According to mBJ, monoclinic MgTiSi₂O₇ (C2) (remark: doubtful) has a hole conductivity effective mass (directional harmonic mean) of 3.506 m_0. At the optPBE-vdW level, rhombohedral InAl₄N₂P₃ (R3m) shows a calculated VBM–CBM gap of 0.00 eV.